Computed values

(101)-oriented α-cristobalite SiO<sub>2</sub> with 4.9 single surface silanol groups per square nanometer, etch step (*O)SiF3 + HF(g) + H2O(g) → *OH + H2O(g) + SiF4(g) (HF breaking the last Si-O back bond, with H2O as the proton's relay), supercell cross-section 1.63 nm²; r²SCAN+rVV10 (remark: the saddle covers only a later part of the step; the saddle covers only part of the step); zero-point correction to the activation barrier (from the adsorbed state) 0.03 eV; zero-point correction to the transition-state energy (relative to the separated reactants) 0.22 eV